First-principles data

gaseous Hf(SH)2⁺ (doublet, cation of: bis(sulfanyl)hafnium) was studied in ωB97X-D3(BJ), where its zero-point energy equals 0.466 eV, its lowest harmonic wavenumber equals 95 cm-1 and its highest harmonic wavenumber equals 2660 cm-1. Within ωB97X-D3(BJ), gaseous Rh(MeCp)(C4H6)⁺ (doublet, cation of: (butadiene)(methylcyclopentadienyl)rhodium) is found to have a zero-point energy of 5.511 eV. gaseous MoF2Cl2⁻ (quartet, anion of: dichlorodifluoromolybdenum) was studied in ωB97X-D3(BJ), where its zero-point energy equals 0.153 eV, its lowest harmonic wavenumber equals 71 cm-1 and its highest harmonic wavenumber equals 635 cm-1. Within ωB97X-D3(BJ), gaseous RhMeF (name: fluoro(methyl)rhodium) is found to have a zero-point energy of 1.008 eV, a lowest harmonic wavenumber of 110 cm-1 and a highest harmonic wavenumber of 3148 cm-1.